Calculated properties

r2SCAN+rVV10, calibrated predicts that SbBr3 in P63/mcm has a ¹²¹Sb isomer shift of -9.71 mm/s.
r2SCAN+rVV10, calibrated predicts that RbMgSbCl6 in F-43m has a ¹²¹Sb isomer shift of -10.86 mm/s.